First-principles data

TaNb2WGa2 (P4mm) (1 + 1 superlattice) was studied in DFT (r2SCAN), where its cell volume per atom equals 16.7 Å³/atom.

Ca₄Pt₄ZnCd (Pmmn) (SL with (m, n) = (2, 2)) was studied in r²SCAN+SOC (remark: doubtful: it includes the strain energy of another functional's geometry), where its E_form equals -0.89 eV atom⁻¹.

V₃Mo₃Si₂ (R3̄) (SL with (m, n) = (2, 2)) was studied in DFT-PBEsol, where its density of electronic states g(E) within roughly 0.4 eV on either side of the Fermi level equals 0.511 states/eV per atom, its Voigt–Reuss–Hill shear modulus equals 137.9 GPa, its E_VRH equals 347.4 GPa, its Poisson's ratio (Hill) equals 0.260, its vL (polycrystal) equals 7.439 km/s and its shear sound speed (polycrystalline) equals 4.237 km/s.

Within rVV10, ScCoBC (Pmm2) (SL with (m, n) = (2, 2)) is found to have a density of electronic states g(E) within roughly 0.4 eV on either side of the Fermi level of 0.582 states/eV per atom.

Cu2SiGeAs2S2 (R3m) (1 + 1 superlattice) was studied in MACE-MPA-0 (machine-learned potential), where its bulk modulus B0 equals 64 GPa.

SnSb (tin antimonide) (Pmma) (SL with (m, n) = (1, 1)) was studied in rSCAN, where its density of electronic states g(E) within roughly 0.4 eV on either side of the Fermi level equals 0.444 states/eV per atom.

Na2SrSeS (P-3m1) (4 + 4 superlattice) was studied in hybrid DFT (HSE06), where its density equals 3.101 g/cc, its average nearest-neighbour interatomic distance equals 2.873 Å, its lattice parameter a equals 4.526 Å, its c-axis lattice parameter equals 29.55 Å, its mean separation ⟨d⟩ between selenium and its 7 closest neighbors equals 2.996 Å and its mean separation ⟨d⟩ between sulfur and its 7 closest neighbors equals 2.927 Å.

Within optB88-vdW, La2FeIrPd2Sb4 (P21/m) (2 + 2 superlattice) (remark: doubtful: the k-mesh, or the interpolation on it, may be too coarse) is found to have a density of electronic states g(E) within roughly 0.4 eV on either side of the Fermi level of 0.610 states/eV per atom.